DFT results

Li6BSi2 (P-62m), at the lattice parameters of Ti6BSi2
functional: revPBE
density of states within about 0.2 eV of the Fermi level: 0.467 states/eV per atom

calcium fluoride (Fm-3m), ε = +3% along [001], all other strain components zero
functional: DFT (PBEsol)
static dielectric constant: 8.6
experimental value: unstrained CaF2 (Fm-3m): static permittivity = 6.64 (303 K)

Tl2MgC2 (P-3m1)
functional: DFT (PBE)
remark: doubtful
lattice constant c: 7.403 Å
mean distance from the Tl site to its 4 nearest neighbours: 2.561 Å

AlGaSc2O6 (P-6m2), -2.25% uniaxial strain parallel to [1-100]
functional: r2SCAN meta-GGA
mean electron effective mass: 0.59 electron masses

NbTaLa2O8 (P2), at the lattice parameters of Lu2TaNbO8
functional: vdW-DF2
remark: doubtful
hole mass (harmonic mean over directions): 1.226 m_e

Ba2HgIn2O6 (R-3m)
functional: PBE+D3
formation energy: -1.43 eV per atom

Pb2HfTiO6 (P4/mmm)
functional: DFT (PBE)
lowest optical phonon at the zone centre (negative if imaginary): -221.2 cm⁻¹

2H-cuprous aluminate, (0001) plane strained biaxially by -1%
functional: DFT (PBEsol)
remark: doubtful
strain normal to the (0001) plane: 0.353 %